DFT results

PBE run on FeI2, sheet, +2.4% biaxial strain in its plane finished: calculated band gap = 0.00 eV